Crystal & System & Theory & Remark & Log10 of the equilibrium fractional coverage by the intact molecule, ignoring reactions (250 °C) \\
\hline
a-HfO2 (6.7 OH/nm²) & tetrakis(dimethylamido)hafnium adsorbed on a full inhibitor layer of 1-hexyne (bound by BuCCH + OH* → C6H9* + H2O; 5.0 per nm²), less one molecule per cell,, 1.19 nm² slab cell, gas phase at 10 Pa & transition-state theory on r²SCAN+rVV10 & not checked against measurements; one patch of a glass that a learned potential made; with estimated vibrations & -8.1 \\